DFT results

α-V$_{2}$O$_{5}$ [Pmmn], 2D sheet, 1 layer by HSEsol -> ionization potential 9.93 eV
ordered Al$_{0.5}$Ga$_{0.5}$N(11$\bar{2}$0) [P3m1], 9.5 Å film by HSE06@PBE -> ionization potential 6.71 eV
rock-salt NaBr [Fm-3m], (110) surface, 12.5 Å film by HSE06@PBE -> ionization potential 6.83 eV
ordered CsBr$_{0.5}$I$_{0.5}$(110) [P4/mmm], 6.2 Å film by PBE+SOC -> ionization potential 4.92 eV